Simulation summary

Formula, Space group, Functional, Result
IrAsSe, P213, DFT (r2SCAN), field gradient Vzz (As) 25.1 ×10²¹ V/m²; field gradient's asymmetry (As) 0.00; quadrupole coupling size (As) 189 MHz; highest NQR line (As) 94.3 MHz; field gradient Vzz (Se) 10.1 ×10²¹ V/m²; field gradient's asymmetry (Se) 0.00
MoO2Br2, Pmm2, r²SCAN+rVV10, field gradient Vzz (Mo) -16.1 ×10²¹ V/m²; field gradient's asymmetry (Mo) 0.29; quadrupole coupling size (Mo) 8.57 MHz; highest NQR line (Mo) 2.53 MHz; field gradient Vzz (Br) 25.4 ×10²¹ V/m²; field gradient's asymmetry (Br) 0.40
hexagonal Ba₃Na₃As₂P, P-62m, r²SCAN+rVV10, field gradient Vzz (P) 0.101 ×10²¹ V/m²; field gradient's asymmetry (P) 0.00
NiSbS, Pmn21, DFT (r2SCAN), field gradient Vzz (Ni) 2.17 ×10²¹ V/m²; field gradient's asymmetry (Ni) 0.50; quadrupole coupling size (Ni) 8.50 MHz; highest NQR line (Ni) 4.43 MHz; field gradient Vzz (Sb) 29.0 ×10²¹ V/m²; field gradient's asymmetry (Sb) 0.19
LaHBr2, P63/mmc, r²SCAN+rVV10, field gradient Vzz (La) 8.81 ×10²¹ V/m²; field gradient's asymmetry (La) 0.00; quadrupole coupling size (La) 43.9 MHz; highest NQR line (La) 9.40 MHz; field gradient Vzz (H) -0.39 ×10²¹ V/m²; field gradient's asymmetry (H) 0.00
CaPd2Ge2, I4/mmm, DFT (r2SCAN), field gradient Vzz (Ca) -0.62 ×10²¹ V/m²; field gradient's asymmetry (Ca) 0.00; quadrupole coupling size (Ca) 0.609 MHz; highest NQR line (Ca) 0.131 MHz; field gradient Vzz (Ge) 4.01 ×10²¹ V/m²; field gradient's asymmetry (Ge) 0.00
cubic WNiSr₂O₆, Fm-3m, r²SCAN+U, field gradient Vzz (Sr) 0.00 ×10²¹ V/m²; field gradient Vzz (Ni) 0.007 ×10²¹ V/m²; field gradient's asymmetry (Ni) 0.00; quadrupole coupling size (Ni) 0.027 MHz; highest NQR line (Ni) 0.013 MHz; field gradient Vzz (W) -0.119 ×10²¹ V/m²
trigonal Ga₂Cu₂MgSc, P-3m1, DFT (r2SCAN), field gradient Vzz (Ga) 13.2 ×10²¹ V/m²; field gradient's asymmetry (Ga) 0.00; quadrupole coupling size (Ga) 54.4 MHz; highest NQR line (Ga) 27.2 MHz
Hf2WB6, P6/mmm, DFT (r2SCAN), field gradient Vzz (B) -0.38 ×10²¹ V/m²; field gradient's asymmetry (B) 0.14; quadrupole coupling size (B) 0.369 MHz; highest NQR line (B) 0.185 MHz
orthorhombic ZrO₆S, Pnma, DFT (r2SCAN), field gradient Vzz (Zr) 2.38 ×10²¹ V/m²; field gradient's asymmetry (Zr) 0.39; quadrupole coupling size (Zr) 10.1 MHz; highest NQR line (Zr) 2.96 MHz; field gradient Vzz (S) 0.40 ×10²¹ V/m²; field gradient's asymmetry (S) 0.74
hexagonal In₃Ir₂Ti₃, P-62m, DFT (r2SCAN), field gradient Vzz (Ti) 5.36 ×10²¹ V/m²; field gradient's asymmetry (Ti) 0.36; quadrupole coupling size (Ti) 32.0 MHz; highest NQR line (Ti) 6.77 MHz; field gradient Vzz (In) -8.14 ×10²¹ V/m²; field gradient's asymmetry (In) 0.46
monoclinic CrKP₂Se₇, C2, r²SCAN+rVV10, field gradient Vzz (K) 1.45 ×10²¹ V/m²; field gradient's asymmetry (K) 0.75; quadrupole coupling size (K) 2.12 MHz; highest NQR line (K) 1.15 MHz; field gradient Vzz (Cr) -0.83 ×10²¹ V/m²; field gradient's asymmetry (Cr) 0.27
ZnCl2, P42/nmc, r²SCAN+rVV10, field gradient Vzz (Zn) 0.52 ×10²¹ V/m²; field gradient's asymmetry (Zn) 0.00; quadrupole coupling size (Zn) 1.53 MHz; highest NQR line (Zn) 0.459 MHz; field gradient Vzz (Cl) -12.4 ×10²¹ V/m²; field gradient's asymmetry (Cl) 0.76
rhombohedral Ga₁₂Zn₆Au, R-3, DFT (r2SCAN), field gradient Vzz (Zn) 3.48 ×10²¹ V/m²; field gradient's asymmetry (Zn) 0.64; quadrupole coupling size (Zn) 10.3 MHz; highest NQR line (Zn) 2.88 MHz
tetragonal ScCdNaF₆, P4₂nm, DFT (r2SCAN), field gradient Vzz (Na) 0.57 ×10²¹ V/m²; field gradient's asymmetry (Na) 0.87; quadrupole coupling size (Na) 1.44 MHz; highest NQR line (Na) 0.804 MHz; field gradient Vzz (Cd) 4.52 ×10²¹ V/m²; field gradient's asymmetry (Cd) 0.07
Sc4MgIn5, P4/mmm, DFT (r2SCAN), field gradient Vzz (Mg) -0.01 ×10²¹ V/m²
orthorhombic RuY₄Te₃, Cmmm, r²SCAN+rVV10, field gradient Vzz (Ru) 19.6 ×10²¹ V/m²; field gradient's asymmetry (Ru) 0.29; quadrupole coupling size (Ru) 219 MHz; highest NQR line (Ru) 64.5 MHz
tetragonal HfGaSe, P4/nmm, DFT (r2SCAN), field gradient Vzz (Ga) -11.6 ×10²¹ V/m²; field gradient's asymmetry (Ga) 0.00; quadrupole coupling size (Ga) 47.8 MHz; highest NQR line (Ga) 23.9 MHz; field gradient Vzz (Hf) -4.03 ×10²¹ V/m²; field gradient's asymmetry (Hf) 0.00
monoclinic Ag₃PdSr₃, C2/m, DFT (r2SCAN), field gradient Vzz (Pd) 6.17 ×10²¹ V/m²; field gradient's asymmetry (Pd) 0.63; quadrupole coupling size (Pd) 98.4 MHz; highest NQR line (Pd) 27.7 MHz
BaCaCd2F8, Pmmm, DFT (r2SCAN), field gradient Vzz (Ba) -7.26 ×10²¹ V/m²; field gradient's asymmetry (Ba) 0.12; quadrupole coupling size (Ba) 41.4 MHz; highest NQR line (Ba) 20.8 MHz; field gradient Vzz (Ca) -1.55 ×10²¹ V/m²; field gradient's asymmetry (Ca) 0.78
monoclinic PrKSiSe₄, P2₁, r²SCAN+rVV10, field gradient Vzz (K) 0.82 ×10²¹ V/m²; field gradient's asymmetry (K) 0.41; quadrupole coupling size (K) 1.20 MHz; highest NQR line (K) 0.615 MHz; field gradient Vzz (Si) -0.90 ×10²¹ V/m²; field gradient's asymmetry (Si) 0.50
rhombohedral AlPd₃Mg₃, R-3m, DFT (r2SCAN), field gradient Vzz (Mg) 2.42 ×10²¹ V/m²; field gradient's asymmetry (Mg) 0.12; quadrupole coupling size (Mg) 11.6 MHz; highest NQR line (Mg) 3.48 MHz; field gradient Vzz (Pd) 8.46 ×10²¹ V/m²; field gradient's asymmetry (Pd) 0.16
orthorhombic Ni₂BaP₃, Cmcm, DFT (r2SCAN), field gradient Vzz (Ba) -4.06 ×10²¹ V/m²; field gradient's asymmetry (Ba) 0.20; quadrupole coupling size (Ba) 23.2 MHz; highest NQR line (Ba) 11.7 MHz; field gradient Vzz (Ni) 5.76 ×10²¹ V/m²; field gradient's asymmetry (Ni) 0.52
monoclinic IrCa₆Sr, C2/c, DFT (r2SCAN), field gradient Vzz (Sr) -0.61 ×10²¹ V/m²; field gradient's asymmetry (Sr) 0.67; quadrupole coupling size (Sr) 4.47 MHz; highest NQR line (Sr) 0.717 MHz
orthorhombic BiBa₂GeS₅, Cmc2₁, r²SCAN+rVV10, field gradient Vzz (Bi) -32.3 ×10²¹ V/m²; field gradient's asymmetry (Bi) 0.08; quadrupole coupling size (Bi) 330 MHz; highest NQR line (Bi) 55.0 MHz; field gradient Vzz (Ge) -7.72 ×10²¹ V/m²; field gradient's asymmetry (Ge) 0.40
Sc5Mg2, I4/mmm, DFT (r2SCAN), field gradient Vzz (Mg) -0.13 ×10²¹ V/m²; field gradient's asymmetry (Mg) 0.00; quadrupole coupling size (Mg) 0.635 MHz; highest NQR line (Mg) 0.190 MHz
tetragonal Pt₄Rh₄Mo, I4/mmm, DFT (r2SCAN), field gradient Vzz (Mo) -2.56 ×10²¹ V/m²; field gradient's asymmetry (Mo) 0.00; quadrupole coupling size (Mo) 1.36 MHz; highest NQR line (Mo) 0.409 MHz
GaHCl2, C2/c, r²SCAN+rVV10, field gradient Vzz (Ga) -19.3 ×10²¹ V/m²; field gradient's asymmetry (Ga) 0.40; quadrupole coupling size (Ga) 79.7 MHz; highest NQR line (Ga) 40.9 MHz; field gradient Vzz (H) 1.22 ×10²¹ V/m²; field gradient's asymmetry (H) 0.01
tetragonal Cd₆CeLi, P4/mmm, DFT (r2SCAN), field gradient Vzz (Li) 0.07 ×10²¹ V/m²; field gradient's asymmetry (Li) 0.00; quadrupole coupling size (Li) 0.069 MHz; highest NQR line (Li) 0.034 MHz
orthorhombic ordered AuI₀.₂₅Cl₀.₇₅, Cmm2, r²SCAN+rVV10, field gradient Vzz (I) -63.4 ×10²¹ V/m²; field gradient's asymmetry (I) 0.73; quadrupole coupling size (I) 1056 MHz; highest NQR line (I) 292 MHz
K3Bi3ZrS8, R-3m, r²SCAN+rVV10, field gradient Vzz (K) -1.75 ×10²¹ V/m²; field gradient's asymmetry (K) 0.07; quadrupole coupling size (K) 2.55 MHz; highest NQR line (K) 1.28 MHz; field gradient Vzz (Bi) -4.29 ×10²¹ V/m²; field gradient's asymmetry (Bi) 0.54
tetragonal CoMgLa₂Ca, P4/mmm, DFT (r2SCAN), field gradient Vzz (Co) -10.7 ×10²¹ V/m²; field gradient's asymmetry (Co) 0.00; quadrupole coupling size (Co) 109 MHz; highest NQR line (Co) 23.3 MHz